{"compound": "AlGa₃SiO₈", "space_group": "Cm", "method": "r2SCAN+D3(BJ)-ATM", "remark": "doubtful: it includes the strain energy of another functional's geometry", "E_f [eV per atom]": -2.5}
{"compound": "BaSrPtBr", "space_group": "P21/m", "method": "DFT (PBEsol)", "E_f [eV per atom]": -1.3}
{"compound": "AlB₃P₂As₂", "space_group": "P3m1", "system": "+2% biaxial strain in the (0001) plane", "method": "HSE06 hybrid DFT", "mean atomic volume [Å^3/atom]": 15}
{"compound": "RuIn₃", "space_group": "P4₂/mnm", "system": "+1.2% shear strain between [001] and [110]", "method": "optB88-vdW", "calculated Eg [eV]": 0.2}
{"compound": "KPS₂", "space_group": "P3̄m1", "method": "SCAN", "calculated Eg [eV]": 0.6}
{"compound": "GaAl₃N₃As", "space_group": "P3m1", "system": "-2.4% biaxial strain in the (0001) plane, other dimensions held", "method": "HSE06 hybrid DFT", "calculated Eg [eV]": 0.0}
{"compound": "Ca3SnSe4", "space_group": "P4/mmm", "system": "-1.6% biaxial strain in the (001) plane", "method": "AM05", "calculated minimum vertical band gap [eV]": 0.350}
{"compound": "V₂Fe", "space_group": "Cmcm", "method": "r2SCAN meta-GGA", "remark": "without LO-TO splitting", "top zone-centre optical mode [cm⁻¹]": 347}
{"compound": "Ir₄Pt₂NiRhAl₄", "space_group": "I4mm", "method": "r2SCAN meta-GGA", "volumetric mass density [g cm⁻³]": 14.49, "average distance from each atom to its closest neighbor [Å]": 2.545, "lattice constant a [Å]": 4.095, "lattice parameter c [Å]": 19.53, "average distance between Ni and its 13 nearest neighbours [Å]": 2.725, "average distance between Rh and its 13 nearest neighbours [Å]": 2.724}
{"compound": "RbKO2", "space_group": "C2/c", "method": "r2SCAN meta-GGA", "E_f [eV per atom]": -1.1}
{"compound": "ordered BeSe₀.₇₅S₀.₂₅", "space_group": "Amm2", "method": "r2SCAN meta-GGA", "remark": "without LO-TO splitting", "top zone-centre optical mode [cm⁻¹]": 579}
{"compound": "Mg₂CdZnSe₄", "space_group": "R3m", "system": "on the lattice of Mg2CdZnS4", "method": "HSE06 hybrid DFT", "calculated Eg [eV]": 2.7}